ωB97M-V/C-PCM//B3LYP-D4 run on reaction of the OH⁻ anion with Si(OH)₃–OSi(OH)₃ (model compound for SiO₂) that cleaves the Si–O linkage in water, 3 extra explicit H2O, [etchant] = 1 M, associative alternative to the lowest pathway found (remark: this method missed its lab check) finished: Gibbs energy barrier at 25 °C (largest rise from the reactants or any minimum reached first) = 58.2 kJ/mol
ωB97M-V/SMD//B3LYP-D4 run on aqueous cleavage of the Si-Si bond of Si(OSiH3)(SiH3)2-SiH3 (a cluster model of silicon under its native oxide) by water, in pure water, 3 extra waters treated explicitly, associative pathway other than the most favorable one found (remark: this method missed its lab check) finished: Gibbs energy barrier at 25 °C (largest rise from the reactants or any minimum reached first) = 117.8 kJ/mol
ωB97M-V/C-PCM//B3LYP-D4 run on H₂PO₄⁻-induced Si–O bond scission in Si(CH₃)₃–OSiH₃ (low-k OSG cluster model) in aqueous solution, direct mechanism with no adduct intermediate, 3 additional explicit waters, etchant concentration 1 mol/L (remark: this method missed its lab check) finished: Gibbs energy barrier at 25 °C (largest rise from the reactants or any minimum reached first) = 117.5 kJ/mol, log10 of the Eyring rate per bond in s⁻¹ (25 °C, 1 mol/L of etchant) = -7.8
DLPNO-CCSD(T)/CBS//B3LYP-D4 plus ωB97M-V/SMD solvation run on the aqueous cleavage of the Si-N bond of Si(OH)3-NHSiH3 (a cluster model of silicon nitride) by HF2⁻, 3 further explicit waters, etchant at 1 mol/L, an alternative to the lowest path found, associative path (remark: this method missed its lab check; ωB97M-V's Si-N barriers are far below those from measured etch rates) finished: Gibbs energy barrier at 25 °C (largest rise from the reactants or any minimum reached first) = 71.7 kJ/mol
ωB97M-V/SMD//B3LYP-D4 run on HF-induced Si–O bond scission in Si(CH₃)(OH)₂–OSi(OH)₃ (low-k OSG cluster model) in water, 3 additional explicit H₂O, etchant at 1 mol L⁻¹, associative reaction path (remark: this method missed its lab check) finished: Gibbs energy barrier at 25 °C (largest rise from the reactants or any minimum reached first) = 75.2 kJ/mol, log10 of the Eyring rate per bond in s⁻¹ (25 °C, 1 mol/L of etchant) = -0.4, log10 of the second-order Eyring rate constant per bond in L mol⁻¹ s⁻¹ (25 °C, dilute limit) = -0.4
r2SCAN-D4/SMD//B3LYP-D4 run on aqueous cleavage of the Si-N bond of Si(NH2)3-N(SiH3)2 (a cluster model of silicon nitride) by HO2⁻ (keeping its O-O bond), 3 additional explicit H₂O, etchant at 1 mol L⁻¹, associative reaction path (remark: this method missed its lab check; ωB97M-V's Si-N barriers are far below those from measured etch rates) finished: Gibbs energy barrier at 25 °C (largest rise from the reactants or any minimum reached first) = 63.3 kJ/mol, log10 of the Eyring rate per bond in s⁻¹ (25 °C, 1 mol/L of etchant) = 1.7
LC-ωPBE-D3(BJ)/SMD//B3LYP-D4 run on aqueous Si-Si bond oxidation reaction SiH₂(OH)-Si(SiH₃)₃ + H₂O₂ (cluster model of silicon), 3 extra explicit H2O, [etchant] = 1 M, multistep oxidation pathway (remark: this method missed its lab check) finished: Gibbs energy barrier at 25 °C (largest rise from the reactants or any minimum reached first) = 107.6 kJ/mol, log10 of the Eyring rate per bond in s⁻¹ (25 °C, 1 mol/L of etchant) = -6.0
ωB97M-V/C-PCM//B3LYP-D4 run on aqueous cleavage of the Hf-O bond of Hf(OH)3-OAl(OH)2(H2O) (a cluster model of doped or mixed HfO2) by F⁻, 3 additional explicit water molecules, 1 M etchant, pathway in which the metal first binds the incoming group (remark: this method missed its lab check; the metal has fewer neighbors than in many solids, so may react far more easily than its film; the metal may hold too few waters; ωB97M-V's barriers on metals are below measured ones; forms with a further bridge, which can be much lower, were left out) finished: Gibbs energy barrier at 25 °C (largest rise from the reactants or any minimum reached first) = 71.6 kJ/mol, log10 of the Eyring rate per bond in s⁻¹ (25 °C, 1 mol/L of etchant) = 0.3
LC-ωPBE-D3(BJ)/SMD//B3LYP-D4 run on aqueous acid attack by H₃O⁺ on cluster-modeled GeO₂ (Ge(OH)₃-OGe(OH)₃) with hydrolytic Ge-O bond rupture, 3 extra explicit H2O, [etchant] = 1 M, associative alternative to the lowest pathway found (remark: this method missed its lab check; probably too high, as the hydronium must stay beside the bond) finished: Gibbs energy barrier at 25 °C (largest rise from the reactants or any minimum reached first) = 60.8 kJ/mol
ωB97M-V/SMD//B3LYP-D4 run on reaction of the OH⁻ anion with Si(GeH₃)₃–GeH₃ (model compound for SiGe) that cleaves the Si–Ge linkage in water, 3 additional explicit H₂O, etchant at 1 mol L⁻¹, associative reaction path (remark: this method missed its lab check; ωB97M-V's barriers for Ge and SiGe are far above those from measured etch rates) finished: Gibbs energy barrier at 25 °C (largest rise from the reactants or any minimum reached first) = 55.5 kJ/mol, log10 of the Eyring rate per bond in s⁻¹ (25 °C, 1 mol/L of etchant) = 3.1, log10 of the second-order Eyring rate constant per bond in L mol⁻¹ s⁻¹ (25 °C, dilute limit) = 3.1
PBE0-D3(BJ)/SMD//B3LYP-D4 run on aqueous cleavage of the Si-Cl bond of Si(SiH3)3-Cl (a cluster model of silicon after a halogen's etch) by water (helped by F⁻), direct mechanism with no adduct intermediate, 3 additional explicit waters, etchant concentration 1 mol/L (remark: this method missed its lab check; rough, as its top isn't a saddle) finished: Gibbs energy barrier at 25 °C (largest rise from the reactants or any minimum reached first, even off the path) = 57.8 kJ/mol, log10 of the Eyring rate per bond in s⁻¹ (25 °C, 1 mol/L of etchant) = 2.7
ωB97M-V/SMD//B3LYP-D4 run on the aqueous cleavage of the Si-O bond of Si(OSiH3)(OH)F-OSiH3 (a cluster model of SiO2) by water, 3 further explicit waters, in pure water, associative path (remark: this method missed its lab check) finished: Gibbs energy barrier at 25 °C (largest rise from the reactants or any minimum reached first) = 58.2 kJ/mol, log10 of the Eyring rate per bond in s⁻¹ (25 °C, in pure water) = 2.6
LC-ωPBE-D3(BJ)/SMD//B3LYP-D4 run on the aqueous cleavage of the Si-Cl bond of Si(OSiH3)2(OH)-Cl (a cluster model of SiO2 with leftover Cl) by HF, 3 further explicit waters, etchant at 1 mol/L, associative path (remark: this method missed its lab check) finished: Gibbs energy barrier at 25 °C (largest rise from the reactants or any minimum reached first) = 48.4 kJ/mol, log10 of the Eyring rate per bond in s⁻¹ (25 °C, 1 mol/L of etchant) = 4.3
PBE0-D3(BJ)/SMD//B3LYP-D4 run on the aqueous cleavage of the Si-N bond of Si(OH)3-NHCH3 (a cluster model of SiCN) by water, 3 further explicit waters, in pure water, associative path (remark: this method missed its lab check; ωB97M-V's Si-N barriers are far below those from measured etch rates) finished: Gibbs energy barrier at 25 °C (largest rise from the reactants or any minimum reached first) = 46.6 kJ/mol, log10 of the Eyring rate per bond in s⁻¹ (25 °C, in pure water) = 4.6
ωB97M-V/C-PCM//B3LYP-D4 run on HF-assisted B–F bond hydrolysis in aqueous [B(OH)₃-F]⁻, 3 further explicit waters, etchant at 1 mol/L, a second alternative to the lowest path found, dissociative path (remark: this method missed its lab check) finished: Gibbs energy barrier at 25 °C (largest rise from the reactants or any minimum reached first) = 42.6 kJ/mol
PBE0-D3(BJ)/SMD//B3LYP-D4 run on the aqueous cleavage of the Si-Ge bond of SiH2(GeH3)-GeH3 (a cluster model of SiGe) by OH⁻, 3 further explicit waters, etchant at 1 mol/L, an alternative to the lowest path found, direct path with no adduct (remark: this method missed its lab check; ωB97M-V's barriers for Ge and SiGe are far above those from measured etch rates) finished: Gibbs energy barrier at 25 °C (largest rise from the reactants or any minimum reached first) = 61.3 kJ/mol
ωB97M-V/SMD//B3LYP-D4 run on reaction in which the OH⁻ anion, accompanied by the N(CH₃)₄⁺ cation, splits the Si–C bond of Si(OSiH₃)₃–CH₃ (a cluster model of a low-permittivity organosilicate) in water, with 3 extra water molecules treated explicitly, 1 mol L⁻¹ preassembled etchant, via an associative pathway (remark: this method missed its lab check) finished: Gibbs energy barrier at 25 °C (largest rise from the reactants or any minimum reached first) = 126.7 kJ/mol, log10 of the Eyring rate per bond in s⁻¹ (25 °C, 1 mol/L of preassociated etchant) = -9.4
r2SCAN-D4/SMD//B3LYP-D4 run on wet-etch step in which aqueous HF₂⁻ cleaves the SiC or SiCO model cluster Si(OH)₃-CH₂SiH₃ at the Si-C bond, 3 further explicit waters, etchant at 1 mol/L, an alternative to the lowest path found, dissociative path (remark: this method missed its lab check) finished: Gibbs energy barrier at 25 °C (largest rise from the reactants or any minimum reached first) = 151.4 kJ/mol
PBE0-D3(BJ)/SMD//B3LYP-D4 run on the aqueous cleavage of the Sb-O bond of Sb(OH)2-OSb(OH)2 (a cluster model of the native oxide of a III-V compound of Sb) by HF, 3 further explicit waters, etchant at 1 mol/L, associative path (remark: this method missed its lab check) finished: Gibbs energy barrier at 25 °C (largest rise from the reactants or any minimum reached first, even off the path) = 35.6 kJ/mol, log10 of the Eyring rate per bond in s⁻¹ (25 °C, 1 mol/L of etchant) = 6.6
ωB97M-V/SMD//B3LYP-D4 run on the aqueous cleavage of the Si-O bond of Si(OH)3-OSi(OH)3 (a cluster model of SiO2) by acid hydrolysis with H3O⁺, no further explicit waters, etchant at 1 mol/L, associative path (remark: this method missed its lab check; with so few waters the separated reactants lie too high, so the etchant seems too reactive) finished: Gibbs energy barrier at 25 °C (largest rise from the reactants or any minimum reached first) = 87.8 kJ/mol, log10 of the Eyring rate per bond in s⁻¹ (25 °C, 1 mol/L of etchant) = -2.6, log10 of the second-order Eyring rate constant per bond in L mol⁻¹ s⁻¹ (25 °C, dilute limit) = 0.1
ωB97M-V/SMD//B3LYP-D4 run on aqueous cleavage of the Si-O bond of Si(OH)-O at a corner of the cage Si4O6, whose other corners bear H (a cluster model of SiO2) by F⁻, 3 additional explicit H₂O, etchant at 1 mol L⁻¹, associative reaction path (remark: this method missed its lab check) finished: Gibbs energy barrier at 25 °C (largest rise from the reactants or any minimum reached first) = 31.3 kJ/mol, log10 of the Eyring rate per bond in s⁻¹ (25 °C, 1 mol/L of etchant) = 7.3, log10 of the second-order Eyring rate constant per bond in L mol⁻¹ s⁻¹ (25 °C, dilute limit) = 7.3
PBE0-D3(BJ)/SMD//B3LYP-D4 run on the aqueous cleavage of the Si-Ge bond of Si(GeH3)2F-GeH3 (a cluster model of SiGe) by HF2⁻, 3 further explicit waters, etchant at 1 mol/L, associative path (remark: this method missed its lab check; rough, as its top isn't a saddle; ωB97M-V's barriers for Ge and SiGe are far above those from measured etch rates) finished: Gibbs energy barrier at 25 °C (largest rise from the reactants or any minimum reached first) = 75.5 kJ/mol, log10 of the Eyring rate per bond in s⁻¹ (25 °C, 1 mol/L of etchant) = -0.4
r2SCAN-D4/SMD//B3LYP-D4 run on Ti-O bond breaking by HF(aq) in TiO₂ modeled as a TiF₃-OTi(OH)₃ cluster, 3 additional explicit water molecules, 1 M etchant, pathway in which the metal first binds the incoming group (remark: this method missed its lab check; rough, as its top isn't a saddle; the metal has fewer neighbors than in many solids, so may react far more easily than its film; the metal may hold too few waters; ωB97M-V's barriers on metals are below measured ones; forms with a further bridge, which can be much lower, were left out) finished: Gibbs energy barrier at 25 °C (largest rise from the reactants or any minimum reached first) = 54.7 kJ/mol, log10 of the Eyring rate per bond in s⁻¹ (25 °C, 1 mol/L of etchant) = 3.2
DLPNO-CCSD(T)/CBS//B3LYP-D4 plus ωB97M-V/SMD solvation run on the aqueous cleavage of the Si-Br bond of SiH3-Br by water, 3 further explicit waters, in pure water, associative path (remark: this method missed its lab check; rough, as its top isn't a saddle) finished: Gibbs energy barrier at 25 °C (largest rise from the reactants or any minimum reached first) = 22.9 kJ/mol, log10 of the Eyring rate per bond in s⁻¹ (25 °C, in pure water) = 8.8
ωB97M-V/C-PCM//B3LYP-D4 run on the aqueous cleavage of the Ti-N bond of Ti(OH)3-NHTi(OH)3 (a cluster model of the oxidised surface of a nitride of Ti) by HO2⁻ (keeping its O-O bond), 3 further explicit waters, etchant at 1 mol/L, a path on which the metal first binds the new group (remark: this method missed its lab check; a lower path may exist; the metal has fewer neighbors than in many solids, so may react far more easily than its film; the metal may hold too few waters; ωB97M-V's barriers on metals are below measured ones; forms with a further bridge, which can be much lower, were left out) finished: Gibbs energy barrier at 25 °C (largest rise from the reactants or any minimum reached first, even off the path) = 32.7 kJ/mol, log10 of the Eyring rate per bond in s⁻¹ (25 °C, 1 mol/L of etchant) = 7.1
LC-ωPBE-D3(BJ)/SMD//B3LYP-D4 run on the aqueous cleavage of the Si-O bond of Si(OH)F2-OSiH3 (a cluster model of SiO2) by H2SO4, 3 further explicit waters, etchant at 1 mol/L, its parts already together, associative path (remark: this method missed its lab check) finished: Gibbs energy barrier at 25 °C (largest rise from the reactants or any minimum reached first) = 75.2 kJ/mol, log10 of the Eyring rate per bond in s⁻¹ (25 °C, 1 mol/L of preassociated etchant) = -0.4
ωB97M-V/SMD//B3LYP-D4 run on aqueous cleavage of the Si-O bond of Si(CH2SiH3)(OH)2-OSiH3 (a cluster model of a low-k film or a silane's monolayer) by F⁻, 3 additional explicit H₂O, etchant at 1 mol L⁻¹, associative reaction path (remark: this method missed its lab check) finished: Gibbs energy barrier at 25 °C (largest rise from the reactants or any minimum reached first) = 64.9 kJ/mol, log10 of the Eyring rate per bond in s⁻¹ (25 °C, 1 mol/L of etchant) = 1.4, log10 of the second-order Eyring rate constant per bond in L mol⁻¹ s⁻¹ (25 °C, dilute limit) = 1.4
r2SCAN-D4/SMD//B3LYP-D4 run on the aqueous cleavage of the Si-O bond of SiF3-OSiF3 (a cluster model of SiO2) by HF, 3 further explicit waters, etchant at 1 mol/L, an alternative to the lowest path found, associative path (remark: this method missed its lab check; rough, as a constrained structure stands in for a saddle) finished: Gibbs energy barrier at 25 °C (largest rise from the reactants or any minimum reached first) = 25.2 kJ/mol
LC-ωPBE-D3(BJ)/SMD//B3LYP-D4 run on the aqueous cleavage of the Ga-P bond of Ga(OH)2(H2O)-PH2 (a cluster model of GaP) by acid hydrolysis with H3O⁺, no further explicit waters, etchant at 1 mol/L, hydrolysis (remark: this method missed its lab check; the metal has fewer neighbors than in many solids, so may react far more easily than its film; the metal may hold too few waters; with so few waters the separated reactants lie too high, so the etchant seems too reactive; ωB97M-V's barriers on metals are below measured ones) finished: Gibbs energy barrier at 25 °C (largest rise from the reactants or any minimum reached first) = 68.6 kJ/mol, log10 of the Eyring rate per bond in s⁻¹ (25 °C, 1 mol/L of etchant) = 0.8
PBE0-D3(BJ)/SMD//B3LYP-D4 run on the aqueous cleavage of the Zr-O bond of Zr(OH)3-OZr(OH)3 (a cluster model of ZrO2) by HF2⁻, 3 further explicit waters, etchant at 1 mol/L, a path on which the metal first binds the new group (remark: this method missed its lab check; the metal has fewer neighbors than in many solids, so may react far more easily than its film; the metal may hold too few waters; ωB97M-V's barriers on metals are below measured ones; forms with a further bridge, which can be much lower, were left out) finished: Gibbs energy barrier at 25 °C (largest rise from the reactants or any minimum reached first) = 45.9 kJ/mol, log10 of the Eyring rate per bond in s⁻¹ (25 °C, 1 mol/L of etchant) = 4.7
ωB97M-V/C-PCM//B3LYP-D4 run on aqueous-phase Ge–Ge cleavage reaction of GeH₂F-GeH₃ (a cluster model for Ge) with HF, 3 additional explicit H₂O, etchant at 1 mol L⁻¹, associative reaction path (remark: this method missed its lab check; ωB97M-V's barriers for Ge and SiGe are far above those from measured etch rates) finished: Gibbs energy barrier at 25 °C (largest rise from the reactants or any minimum reached first) = 144.9 kJ/mol, log10 of the Eyring rate per bond in s⁻¹ (25 °C, 1 mol/L of etchant) = -12.6
ωB97M-V/SMD//B3LYP-D4 run on Ga-N bond breaking by HBr(aq) in GaN modeled as a Ga(OH)₂(H₂O)-NH₂ cluster, explicit solvation by 3 extra waters, 1 molar etchant in preassociated form, bond from metal to entering group formed first (remark: this method missed its lab check; the metal has fewer neighbors than in many solids, so may react far more easily than its film; the metal may hold too few waters; ωB97M-V's barriers on metals are below measured ones) finished: Gibbs energy barrier at 25 °C (largest rise from the reactants or any minimum reached first) = 39.6 kJ/mol, log10 of the Eyring rate per bond in s⁻¹ (25 °C, 1 mol/L of preassociated etchant) = 5.8